Computed values

formula & system & method & remark & P_⊥(mid-film)/P_⊥(bulk) [%] \\
\hline
a shorted capacitor of polar (Pca21) Hf0.5Zr0.5O2 (001) between W(110) electrodes & 8 cation planes thick, ordered alloy, bcc W strained to fit the film, abrupt single-domain model, polarization counted from cubic fluorite, with Al in place of all the outermost cations and 1/2 O removed for each outermost cation at its top interface, polarized away from the top interface & r2SCAN+rVV10 & not checked against measurements & 93 \\